Simulation summary

With r2SCAN+rVV10, we obtain for La/Ta co-doped tetragonal Hf<sub>0.5</sub>Zr<sub>0.5</sub>O<sub>2</sub> (P42/nmc) with 6.25% La and 6.25% Ta on the cation sites (clamped to the polar phase's (001) plane at +2% biaxial strain, in its own lowest orientation, one quasi-random Hf14Zr14La2Ta2O64 cell) (remark: this method missed its lab check; the tetragonal cell is distorted, and is tetragonal only on average) a direction-averaged clamped-strain static permittivity of 19.8, an ε<sub>⊥</sub> at constant strain (4-fold axis in-plane) of 21.6, an ε<sub>min</sub>^S (static, smallest principal value) of 14.4, a middle principal static relative permittivity at fixed strain of 22.2 and a largest principal static dielectric constant at fixed strain of 22.7. Calculations on the aqueous reaction SiH2F(SiH3) + NH2OH → SiH2F(ONH2) + SiH4 (undissociated molecules at 1 mol/L in pure water, no explicit solvent) with ωB97M-V/C-PCM//B3LYP-D4 (remark: checked against only a few measurements) yield a free energy of reaction ΔG<sub>r</sub> (T = 25 °C) of -108.9 kJ/mol. With PBEsol ΔSCF on HSE06 geometries, we obtain for an Al atom (bonded to 4 O at 1.74 to 1.79 Å; 2.2 Å from the defect's centre; 0.1 Å into the amorphous InGaZnO4 from the interface) at an O vacancy (charge 0; 0.2 Å into the amorphous InGaZnO4 from the interface) in a stack of amorphous Al2O3 on amorphous InGaZnO4 (remark: atoms' shifts narrowly missed their lab check; one small model of the interface; the frozen core made Al's shifts 12% off in test molecules; the band offset between the layers probably has the wrong sign) an Al 2p CLS vs. mean BE inside defect-free a-Al<sub>2</sub>O<sub>3</sub> of -0.44 eV, an Al 2p core-level shift in the initial-state approximation, relative to the average for atoms inside the amorphous Al<sub>2</sub>O<sub>3</sub> in the absence of the defect of -0.22 eV and an Al 2p CLS, screening part (ref. mean line inside defect-free a-Al<sub>2</sub>O<sub>3</sub>) of -0.22 eV. With DD-PBE0 on HSE06 geometries, we obtain for Ga on Si's site next to S on O's site in α-quartz SiO2 (P3221) (charge 0, spin 1/2, about C1 symmetry, nucleus: S with 1 Si at 2.12 Å and 1 Ga at 2.34 Å, part of the defect and with the most spin) (remark: the isotropic part lacks core polarization) an isotropic ³³S hyperfine constant of 27.0 MHz and a ³³S anisotropic hf interaction constant b (A<sub>parallel</sub> = a<sub>iso</sub> + 2b) of 85.2 MHz. With HSE06 on r2SCAN geometries, we obtain for an O atom (bonded to 1 Ga and 3 Zn at 1.91 to 2.29 Å) in a-GaZnO (Ga:Zn = 1:1) (defect-free, quenched sample 3) (remark: such values missed their lab check; a learned potential made the glass) a ¹⁷O QCC (C_Q) of 3.94 MHz. Calculations on SiH<sub>2</sub>I<sub>2</sub>* → SiH<sub>2</sub>I* + I* on Cl-precovered, Si-terminated NiSi<sub>2</sub>(111) (7.8 Cl/nm²) (1.15 nm² cell) with RPBE//rev-vdW-DF2 (remark: not checked against measurements; the surface itself rearranges; the layer rearranges into a higher form than its reference, and a lower one may exist) yield a ΔE of reaction with adsorbates at infinite separation of 3.34 eV. Calculations on gaseous Te(OiPr)2 (name: diisopropoxotellurium) with ωB97M-V//ωB97X-D3(BJ) (remark: not checked against measurements) yield a vertical ionization potential of 8.02 eV, an adiabatic ionization energy of 7.62 eV, an EA (adiabatic) of 1.17 eV and a VDE of the anion of 2.87 eV. Calculations on an O atom (neighbours Zn at 1.93 Å (which has 4 O), Zn at 2.09 Å (4 O), In at 2.18 Å (4 O), In at 2.23 Å (6 O); 3.15 Å from the defect) at an O vacancy (charge 0; the missing O was bonded to 2 In and 1 Ga; nearest metals In at 1.7 Å, In at 1.8 Å, Ga at 2.4 Å, Ga at 3.5 Å and In at 3.7 Å) in amorphous InGaZnO4 (cooled at 270 K/ps) with LAK with a full core hole on r2SCAN geometries (remark: such values missed their lab check; a learned potential made the glass; includes a lasting rearrangement of the glass) yield an O K-edge onset energy relative to that of the same atom in the defect-free cell of -0.05 eV and an O K-edge XAS centroid shift vs. the same atom in the defect-free structure of 0.29 eV. Calculations on m-phase ZrO<sub>2</sub> (P21/c) with a titanium content of 12.5% of all cations (clamped to the polar phase's (001) plane at -2% biaxial strain, in its own lowest orientation, one quasi-random Zr28Ti4O64 cell) with DFT (LDA) (remark: not checked against measurements) yield a total energy relative to the ferroelectric orthorhombic (Pca2_1) film of -37.4 meV per formula unit. Calculations on the etch step (*Si)SiH3 + *Ge-H → *Si-*Ge + SiH4(g) (SiH4 leaving, with a neighbour's H; once the site has reacted with 2 H2) on (2×1) Si<sub>0.5</sub>Ge<sub>0.5</sub>(100) with one hydrogen atom chemisorbed on each atom of the surface dimers (at the Si that starts bonded to H at 1.48, H at 1.49, H at 1.49 and Si at 2.35 Å, whose 2.35 Å bond breaks, 1.22 nm² cell) with transition-state theory on rev-vdW-DF2//r2SCAN+rVV10 (remark: r2SCAN+rVV10 missed its lab check on barriers; a lower path may exist; one random arrangement of the alloy) yield a log₁₀ k at 25 °C (barrier crossing, k in s⁻¹) of -17.2, a log₁₀ k at 250 °C (barrier crossing, k in s⁻¹) of -3.6 and a log₁₀ k at 600 °C (barrier crossing, k in s⁻¹) of 3.6. Calculations on the etch step (*C)2(*CH)CH + HCl(g) → (*C)2CHCl + *CH2 (HCl breaking the C-C dimer bond) on diamond(100)-(2×1), with one H on each dimer atom (1.01 nm² cell) with r2SCAN+rVV10 (remark: this method missed its lab check on barriers; a higher saddle may lie on the way; the saddle covers only a later part of the step; the saddle covers only part of the step) yield a ΔE‡_rev of 0.36 eV. With rev-vdW-DF2, we obtain for a vertical heterostructure of one SnSe<sub>2</sub> monolayer on one polar α-In<sub>2</sub>Se<sub>3</sub>-type In<sub>2</sub>Te<sub>3</sub> monolayer (2×2 on √3×√3 cells, rotated by 30°, the polar layer strained to fit, the polar layer's dipole away from SnSe2, which lies on its sixfold side) (remark: not checked against measurements) an E<sub>VBM</sub> − E<sub>vac</sub> (top side) of -5.907 eV and a conduction band edge with respect to the vacuum level above the slab of -5.497 eV. With DFT-HSE06, we obtain for a defect pair of Y on the Al site and C on the N site (Y<sub>Al</sub>–C<sub>N</sub>) in w-aluminum nitride (in its lowest form at each charge) (remark: not checked against measurements) a V<sub>rel</sub> (q = 0) of 15.4 Å3, a dE_f/dε for biaxial strain in the (001) plane, tension positive, q = 0 of -416 meV/% and a formation energy change per unit tensile strain under [100] uniaxial stress, defect charge 0 of -148 meV/%. Calculations on a C atom (in C6H16N2Ti; bonded to 3 H and C; one of 2 alike) of the adsorbed product of the step O-H* + O-Ti(NEtMe)3* → (O)2Ti(NEtMe)2* + HNEtMe (earlier: Ti(NEtMe)4 binds at O-H and loses NEtMe as HNEtMe) on hydroxylated anatase TiO<sub>2</sub>(001) surface (4.7 terminal OH/nm²) (coverage 0.78 per nm²) with PBEsol ΔSCF on r2SCAN+rVV10 geometries (remark: its lab check passed, but had no case like this; the real surface's full reconstruction is left out; the product may have lower forms) yield a C 1s BE (vs. E<sub>vac</sub> of the adsorbate-free surface, one-point calibration to experiment) of 290.29 eV. With HSE06-D3(BJ) on r2SCAN+rVV10 geometries, we obtain for a bilayer of GaSe-type GaInSe2 (Se-In-Ga-Se from the bottom) on ZrSe2 sliding from AbC AccA to AbC BaaB stacking (sites lettered from the bottom, anions in capitals, strained to a common lattice) (remark: not checked against measurements) a change in the electrostatic potential discontinuity, top-side minus bottom-side vacuum of -53.9 mV and a switchable P_2D (half the absolute change in vertical dipole per area) of 0.239 pC/m. Calculations on the reaction SiHCl3* → SiCl3* + H* on Si-terminated PtSi(011) (axes b < a < c) precovered with 3.8 CH2CHCH2 per nm² (1.58 nm² cell) with r2SCAN+rVV10//rev-vdW-DF2 (remark: the same calculation in rev-vdW-DF2 missed its lab check on clean surfaces' barriers; the barrier may be too high, as the path starts above the reactants' lowest state) yield an energy barrier for the surface reaction from the adsorbed initial state of 1.09 eV and a saddle-point energy with respect to the gaseous reactant of 0.62 eV. With RPBE//r2SCAN+rVV10, we obtain for the reaction ZnEt2 → ZnEt* + Et* (dissociative adsorption) on bare GaAs(110) (1.35 nm² cell) (remark: not checked against measurements) an E<sub>ads</sub> of the unreacted molecule (negative = bound) of 0.56 eV and a product energy referenced to the separated reactants of -0.34 eV. Calculations on TaH3Cp2 adsorbed on N-terminated ε-TaN(10-11) with detailed balance with unit sticking on rev-vdW-DF2 (remark: this method missed its lab check on binding energies; an adsorbate's ring lies on the surface, and has nearly left its metal) yield a log10 of the desorption rate constant in s⁻¹ at 200 °C of -19.1, a log10 of the desorption rate constant in s⁻¹ at 300 °C of -12.5 and a log10 of the desorption rate constant in s⁻¹ at 400 °C of -8.0. Calculations on an O atom (bonded to 4 In; 2.68 Å from the defect) at an O vacancy holding one H (charge +1; as H on metal; the missing O was bonded to 4 In; nearest metals In at 2.1 Å, In at 2.2 Å, In at 2.2 Å, In at 2.4 Å and In at 3.8 Å) in amorphous In-Zn oxide (In:Zn = 5:1) with LAK on r2SCAN geometries (remark: such values missed their lab check; a learned potential made the glass; includes a lasting rearrangement of the glass) yield a ¹⁷O QCC (C_Q) of 2.54 MHz. Calculations on a V_Si-2H complex near the Si<sub>2</sub>N<sub>2</sub>O/Si(001) interface (3.5 Å into the Si from interface 1) with DFT-r2SCAN (remark: one site in one model; one charge is only metastable; includes a wider rearrangement of the stack; a broken-symmetry spin state; the same calculation in HSE06 missed its lab check) yield a thermodynamic transition level ε(0/-1) relative to the Si valence band maximum of 0.88 eV. With HSE06 on r2SCAN+rVV10 geometries, we obtain for antipolar orthorhombic (Pbca) Hf0.75Zr0.25O2 with Sr on 6.25% of the cation sites and compensating vacancies on 3.12% of the O sites (stress-free, one quasi-random Hf23Zr7Sr2O62 cell) (remark: not checked against measurements) a total energy relative to the ferroelectric orthorhombic phase (Pca21) of -20.2 meV per formula unit. With DFT-r2SCAN, we obtain for an In atom (bonded to 6 O; 2.30 Å from the defect) at an O vacancy (charge 0; the missing O was bonded to 4 In; nearest metals In at 1.7 Å, In at 2.0 Å, In at 2.3 Å, In at 2.7 Å and In at 3.4 Å) in amorphous form of In<sub>2</sub>O<sub>3</sub> (remark: not checked against measurements; a learned potential made the glass; with the core hole its sign may differ) an initial-state In 1s binding energy relative to the average for indium in the defect-free film of 0.43 eV and an initial-state contribution to the In 1s binding energy shift, referenced to the same atom with no defect present of 0.12 eV. Calculations on a defect pair of an O monovacancy and Mg on the Al site (V<sub>O</sub>–Mg<sub>Al</sub>) in theta-alumina (C2/m) (charge 0, spin 1/2, on the O site with 3 Al at a mean 1.83 Å and the Al site with 6 O at a mean 1.93 Å, about C1 symmetry, nucleus: Mg with 5 O at 1.95 to 2.10 Å, part of the defect, 3.33 Å from the atom with the most spin) with PBEsol on HSE06 geometries (remark: this charge is never the stable one) yield a C<sub>Q</sub>(²⁵Mg) of 12.7 MHz and a N↑ − N↓ in the atom's Voronoi cell of 0.108 electrons. Calculations on an O atom (bonded to 1 In and 3 Zn; 3.42 Å from the defect) at an O vacancy with one H 3.4 Å away (charge -1; as H on metal; the missing O was bonded to 4 Zn; the metals nearest to the vacant site are In at 1.8 Å, Zn at 1.9 Å, Zn at 1.9 Å, Zn at 2.7 Å and Zn at 3.1 Å) in a-InZnO (In:Zn = 1:3) with DFT-r2SCAN (remark: such values missed their lab check; a learned potential made the glass; it may ionize in a larger cell; metals trap two of the electrons, and in HSE06 such forms are almost never as stable as charge +1) yield a ¹⁷O QCC (C_Q) of -1.97 MHz and an asymmetry parameter η of the electric field gradient tensor of 0.23. With optB88-vdW on rev-vdW-DF2 geometries, we obtain for an ordered monolayer of the alkene C20H40 (Ge-H* + R-CH=CH2 → Ge-CH2CH2R*, R = octadecyl) on Ge(111) with every atop Ge site capped by one H atom (3.61 molecules per nm², 1 per cell) (remark: not checked against measurements) a monolayer formation energy per molecule from the uncoated substrate and the vapor (negative values favorable) of -3.46 eV. Calculations on an O atom (of a hydroxyl; neighbours Ga at 1.92 Å (which has 5 O), In at 2.10 Å (5 O); H at 0.971 Å; 0.97 Å from the defect) at interstitial H (charge +1; as a hydroxyl; nearest metals Ga at 2.4 Å, In at 2.6 Å, Ga at 3.1 Å, Ga at 3.2 Å and In at 3.2 Å) in a-InGaO (In:Ga = 1:2) with LAK with a full core hole on r2SCAN geometries (remark: such values missed their lab check; a learned potential made the glass; includes a lasting rearrangement of the glass) yield an O K-edge onset energy relative to that of the same atom in the defect-free cell of 2.96 eV and an O K-edge XAS centroid shift vs. the same atom in the defect-free structure of 1.18 eV. Calculations on Rh(100) with adsorbed CH<sub>2</sub>CHCH with r2SCAN+rVV10//rev-vdW-DF2 (remark: the same calculation in rev-vdW-DF2 missed its lab check) yield a formation energy referenced to gas-phase CH<sub>4</sub> and H<sub>2</sub> of 1.99 eV. With harmonic transition-state theory on RPBE//rev-vdW-DF2, we obtain for the reaction Ru(acac)3* → Ru(CH3C(O)CHC(CH2)O)(acac)2* + H* on Ru(0001) precovered with 3.1 C2H5 per nm² (1.59 nm² cell, acac: acetylacetonate) (remark: may be too fast, as any rise to the separated fragments isn't counted; the reactant is unbound in this method, so this means little) a log10 of the forward rate constant in s⁻¹ at 200 °C of 7.3, a log10 of the forward rate constant in s⁻¹ at 300 °C of 8.3 and a log10 of the forward rate constant in s⁻¹ at 400 °C of 9.0. Calculations on OH on GaN(0001) with a 3/4-monolayer H termination on surface Ga (25% of top Ga uncapped) (coverage 0.95 per nm², intact) with HSE06-D3//r2SCAN+rVV10 (remark: not checked against measurements; the program warned about an electronic state; a self-trapped state could be lower; the gap nearly closes, so it's sensitive to the cell and method; the slab has an unscreened polarization field; at best metastable, as a reacted form is lower in r2SCAN+rVV10; a bond of the surface opens) yield an adsorption energy E<sub>ads</sub> (negative = exothermic) of -1.24 eV. Calculations on BaTiO<sub>3</sub> in the perovskite structure with 1 Y and 1 Al substituting for Ba and Ti, respectively, per 8 f.u. (one quasi-random cell, stress-free, space group Cm, pseudocubic axes a ≤ b ≤ c, single domain at 0 K and fixed strain) with DFT (LDA) (remark: the same calculation in r2SCAN+rVV10 missed its lab check; the cell is polar, so this may be a frozen ferroelectric's response) yield an average static permittivity ⟨ε<sub>s</sub>⟩ of 146, a static dielectric constant ε<sub>0</sub> in the a direction of 195, a b-axis static dielectric constant of 195 and a static permittivity parallel to the c axis of 49.2. Calculations on a neutral Ca atom on Ga's site in H-covered (000-1) surface of GaN (H on three top atoms in four, 1.05 nm² cell) with r2SCAN+rVV10 (remark: the polar slab has an unscreened field) yield a Ca Bader charge, second atomic layer of 1.50 e and a net Bader charge on the Ca atom in the sixth atomic layer of 1.45 e. With RPBE + harmonic transition-state theory on rescaled r2SCAN geometries and vibrations, we obtain for He diffusing interstitially in Al<sub>3</sub>Ru<sub>2</sub> (I4/mmm) (in the fastest direction, within the (001) plane) (remark: not checked against measurements; most of the impurity would be trapped at vacancies, so a measured diffusivity would be lower; reaching this path from the most stable site may cost more) a log₁₀ D (D in m²/s) at 100 °C of -10.9, a log₁₀ D (D in m²/s) at 400 °C of -8.8, a log₁₀ D (D in m²/s) at 800 °C of -7.9, an Arrhenius activation energy E<sub>a</sub> of diffusion at 400 °C of 0.34 eV and a log10 D<sub>0</sub> (D<sub>0</sub> in m²/s, T = 400 °C) of -6.3.